First-principles data

a-InGaZnO (In:Ga:Zn = 2:3:1) with one O atom replaced by F (O site, first coordination shell in the undefected structure: 3 In at 2.05, 2.08, 2.11 Å) was studied in HSE06 hybrid DFT (remark: a learned potential made the glass; not checked against measurements; one site in one model; the ion has left its site, so it's more like an interstitial near a neutral vacancy), where its Ec − ε(+1/-1) equals -0.89 eV.
Within r2SCAN meta-GGA, a-In₂O₃:H_i (model 5 (180 atoms/cell)) (remark: a learned potential made the glass; not checked against measurements; the RPA puts such levels lower in energy; the trap may ionise in a larger cell) is found to have an Ec − E(+1/-1), lowest-energy site for each charge state of -1.18 eV.
Within HISS, self-trapped holes (a peroxide at charge +2) in amorphous In-Zn oxide (In:Zn = 5:1) (on atoms within a few Å of an O site at the top of the valence band, originally bonded to Zn at 1.87 Å, Zn at 1.88 Å, In at 2.07 Å) (remark: a learned potential made the glass; not checked against measurements, and a related check on crystals missed; one site in one model) is found to have an Ec − ε(+2/0) of 1.53 eV and an ε(+2/0) − Ev of 1.28 eV.
a peroxide-type STH defect (q = +2) in a-InGaZnO (In/Ga/Zn = 2/1/1) (on atoms within a few Å of an O site at the VBM, initially bonded to Zn (1.90 Å), Ga (1.97 Å) and In (2.05 Å)) was studied in r2SCAN meta-GGA (remark: a learned potential made the glass; not checked against measurements, and a related check on crystals missed; a single hole may be bound too weakly; one site in one model; the holes would rather be in the valence band), where its Ec − ε(+2/+1) equals 1.34 eV and its ε(+2/+1) − Ev equals -0.02 eV.
interstitial oxygen in amorphous indium gallium zinc oxide (In:Ga:Zn = 1:4:1) (at a site where it rests at charge 0 as a peroxide ion, with O bonded to Ga at 1.91 Å, Zn at 1.94 Å, and O bonded to Ga at 1.86 Å, In at 2.26 Å) was studied in HSE06 (relaxed in HSE06) (remark: a learned potential made the glass; not checked against measurements, and a related check on crystals missed; one site in one model; includes a lasting rearrangement of the glass), where its Ec − ε(0/-1) equals 0.75 eV, its ε(0/-2) − Ev equals 1.76 eV and its ε(0/-1) − Ev equals 2.27 eV.
Within r2SCAN meta-GGA, missing oxygen atom in amorphous In-Zn oxide with an In-to-Zn atomic ratio of 2:1 (model 8 (168 atoms/cell)) (remark: a learned potential made the glass; not checked against measurements; the RPA puts such levels lower in energy) is found to have an Ec − E(+2/0), lowest-energy site for each charge state of -0.98 eV.
Within DD-PBE0, interstitial H in amorphous InGaZnO4 (cooled at 270 K/ps) (168-atom sample no. 7) (remark: a learned potential made the glass; not checked against measurements) is found to have a (+1/-1) transition level below the conduction band minimum (most stable site for each charge state, hydride only for charge -1) of -0.48 eV and an Ec − E(+1/-1), lowest-energy site for each charge state of -0.33 eV.
Within r2SCAN meta-GGA, an O vacancy holding two H in amorphous In-Ga-Zn oxide (In:Ga:Zn = 3:1:1) (mean over sites) (remark: a learned potential made the glass; not checked against measurements; the RPA puts such levels lower in energy) is found to have an Ec − ε(+2/0) of -1.00 eV and a CTL (+2/0) depth from the CBM, including any downhill hop at each charge of -0.83 eV.
nitrogen substituting for oxygen in amorphous Ga₂O₃ (O site, first coordination shell in the undefected structure: 3 Ga at 1.86, 1.90, 1.92 Å) was studied in DD-PBE0 (remark: a learned potential made the glass; not checked against measurements, and a related check on crystals missed; one site in one model), where its Ec − ε(+1/-1) equals 1.97 eV and its ε(+1/-1) − Ev equals 2.60 eV.
nitrogen incorporated in place of oxygen in an amorphous In-Ga-O network (In-to-Ga ratio of 2 to 1) (at an O position whose bonds to In were 2.08, 2.14, 2.15 and 2.40 Å long before the defect was created) was studied in HSE06 (relaxed in HSE06) (remark: a learned potential made the glass; not checked against measurements, and a related check on crystals missed; one site in one model), where its Ec − ε(+1/0) equals 1.24 eV, its Ec − ε(0/-1) equals 0.67 eV, its ε(+1/-1) − Ev equals 1.63 eV, its ε(+1/0) − Ev equals 1.34 eV and its ε(0/-1) − Ev equals 1.92 eV.
Within HISS, interstitial hydrogen in amorphous indium gallium zinc oxide (In:Ga:Zn = 5:1:3) (model 2 (168 atoms/cell)) (remark: a learned potential made the glass; not checked against measurements) is found to have a (+1/-1) transition level below the conduction band minimum (most stable site for each charge state, hydride only for charge -1) of -0.60 eV and an Ec − E(+1/-1), lowest-energy site for each charge state of -0.40 eV.
interstitial oxygen in amorphous indium gallium zinc oxide (In:Ga:Zn = 4:2:3) (at a site where it rests at charge 0 as a peroxide ion, with O bonded to In at 2.12 Å, In at 2.20 Å, In at 2.55 Å, and O bonded to Zn at 1.94 Å, In at 2.18 Å, Ga at 2.23 Å) was studied in DD-PBE0 (remark: a learned potential made the glass; not checked against measurements, and a related check on crystals missed; one site in one model; includes a lasting rearrangement of the glass), where its Ec − ε(0/-2) equals 1.19 eV and its ε(0/-2) − Ev equals 2.03 eV.
a-InGaZnO (In:Ga:Zn = 5:1:6) with one O atom replaced by N (O site originally coordinated by Ga (1.84 Å) and two In (2.06 and 2.16 Å)) was studied in HSE06 (relaxed in HSE06) (remark: a learned potential made the glass; not checked against measurements, and a related check on crystals missed; the RPA puts such levels lower in energy; one site in one model), where its Ec − ε(+1/-1) equals 0.91 eV.
interstitial oxygen in amorphous indium gallium zinc oxide (In:Ga:Zn = 1:1:2) (at a site where it rests at charge 0 as a peroxide ion, with O bonded to Ga at 2.13 Å, Zn at 2.16 Å, In at 2.22 Å, and O bonded to Ga at 1.91 Å, Zn at 2.10 Å, Zn at 2.11 Å) was studied in HSE06 hybrid DFT (remark: a learned potential made the glass; not checked against measurements, and a related check on crystals missed; a single hole may be bound too weakly; one site in one model; includes a lasting rearrangement of the glass), where its Ec − ε(-1/-2) equals 1.17 eV and its ε(-1/-2) − Ev equals 1.23 eV.
interstitial hydrogen in amorphous indium gallium zinc oxide (In:Ga:Zn = 4:1:1) (model 5 (174 atoms/cell)) was studied in r2SCAN meta-GGA (remark: a learned potential made the glass; not checked against measurements; the RPA puts such levels lower in energy; corrected for the glass's own relaxation), where its (+1/-1) transition level below the conduction band minimum (most stable site for each charge state, hydride only for charge -1) equals -1.06 eV.
missing oxygen atom in amorphous In-Zn oxide with an In-to-Zn atomic ratio of 1:2 (model 2 (156 atoms/cell)) was studied in DD-PBE0 (remark: a learned potential made the glass; not checked against measurements; corrected for the glass's own relaxation), where its Ec − E(+2/0), lowest-energy site for each charge state equals -0.07 eV.